DFT results

An O atom (bonded to 3 Ga; 3.22 Å from the defect) at an O vacancy holding two H (charge +2; as one H on metal and a hydroxyl; the missing O was bonded to 3 Ga; nearest metals Ga at 1.8 Å, Ga at 1.9 Å, Ga at 2.2 Å, Ga at 2.8 Å and Ga at 2.9 Å) in amorphous Ga2O3 was studied in r²SCAN (remark: such values missed their lab check; a learned potential made the glass), where its oxygen-17 quadrupolar coupling C_Q equals 5.13 MHz and its η (EFG) equals 0.39. Al1 Zr2 [I4/mcm, no. 140] (r2SCAN structure) was studied in r2SCAN + SOC + Boltzmann transport with a constant mean free path (remark: not checked against measurements), where its transverse orbital magnetoresistance ratio averaged over three axes for field times mean free path of 100 T nm equals 2.9 %, its transverse orbital magnetoresistance ratio averaged over three axes for field times mean free path of 1000 T nm equals 61 %, its orbital Δρ/ρ (B ∥ I, three-axis average, Bℓ = 100 T nm) equals 1.4 % and its orbital Δρ/ρ (B ∥ I, three-axis average, Bℓ = 1000 T nm) equals 20 %. Gd-doped polar orthorhombic ZrO2 (Pca2₁) with Gd on 12.5% of cation sites and charge-compensating vacancies on 3.12% of O sites ((111) film at 0% biaxial strain, one quasi-random Zr28Gd4O62 cell, single domain, axis 1 the long one and 3 along the polarization as counted from fluorite) was studied in GGA-PBEsol (remark: not checked against measurements; a more distorted form of the stress-free polar phase is lower), where its stiffness tensor element c44 equals 65 GPa, its stiffness tensor element c55 equals 62 GPa and its stiffness tensor element c66 equals 92 GPa. gaseous Zr(vinyl)(OMe)3 (name: trimethoxo(vinyl)zirconium) was studied in PBE0-D3(BJ)//ωB97X-D3(BJ) (remark: not checked against measurements), where its IP_vert equals 8.76 eV and its first adiabatic ionization energy equals 7.89 eV. the 180° domain wall on (100) in tetragonal Pb0.667Sr0.333TiO3 (one random arrangement of 180 sites) was studied in PBEsol on r2SCAN+rVV10 geometries (remark: not checked against measurements; its three steps pass no Sr), where its mean energy barrier for one-step propagation of a planar domain wall equals 26 mJ/m². the reaction Pt(CH3)2(cod)(g) + 2 SiH3Cl(g) → PtSi(s) + SiCl2(g) + 4 C2H2(g) + 5 H2(g) + 2 CH3(g) (cod: 1,5-cyclooctadiene) was studied in RPBE//rev-vdW-DF2 (remark: this method missed its lab check, putting depositions too far uphill), where its ΔE_elec of reaction equals 11.63 eV, its reaction Gibbs energy at 200 °C with all gaseous species at partial pressures of 1 bar equals 4.01 eV, its reaction Gibbs energy at 300 °C with all gaseous species at partial pressures of 1 bar equals 2.67 eV and its reaction Gibbs energy at 400 °C with all gaseous species at partial pressures of 1 bar equals 1.32 eV. Within GGA-PBEsol, B20-structured CoSi(001) / TiN(111) (Ti-terminated) coincidence interface containing interstitial N (one solute atom per 1.15 nm², matched at 6:15 surface cells, rotated by 0°, TiN strained by 1.5% and -2.4%) (remark: the same calculation in r2SCAN missed its lab check; an idealized interface, with no sites tried inside the TiN; the interface was relaxed in a higher electronic state; the conductor would break within itself first) is found to have a free-surface minus interface segregation energy per solute atom (Rice-Wang, negative = embrittling), with the solute on the CoSi fracture surface of 0.84 eV. Si-substituted Hf0.5Zr0.5O2 with the tetragonal P42/nmc structure and an Si cation fraction of 6.25% (clamped to the polar phase's (111) plane at +2% biaxial strain, in its own lowest orientation, one quasi-random Hf15Zr15Si2O64 cell) was studied in r2SCAN+rVV10 (remark: not checked against measurements; the tetragonal cell is distorted, and is tetragonal only on average), where its shortest pseudocubic lattice parameter equals 5.048 angstrom, its intermediate edge length of the pseudocubic cell equals 5.136 angstrom and its length of the longest pseudocubic cell edge equals 5.217 angstrom.